The point defect N_O in HZO (HfZrO4) (Pc) (2Hf+2Zr-coordinated O site (mean 2.19 Å), net spin polarization 0 μB in the +5 charge state and 1 μB in the +4 charge state, +5 state taken in its metastable configuration) was studied in DFT-r2SCAN (remark: it has rearranged away from the named sites; one charge is never the lowest (negative U); an unsure charge correction; one charge would lose its carrier to a band; a lower structure may be missing; such energies were too low in their lab check), where its Eem for electron capture at q = +5 (vertical, if radiative) equals 3.67 eV.